Calculated properties

[r2SCAN+U] cubic AsCu₃O₃ (space group No. 220): G-modulus = 11 GPa, elastic modulus = 29 GPa
[r2SCAN+U] cubic MnMo₂O₄ (space group No. 227): computed band-gap energy = 2.64 eV
[DD-r2SCANH with spin-orbit coupling] tetragonal HgMg₂Se₅Zn₂ (space group No. 119): computed band-gap energy = 2.23 eV
[HSE06 hybrid DFT] K2NiF4-type barium orthostannate: computed band-gap energy = 4.45 eV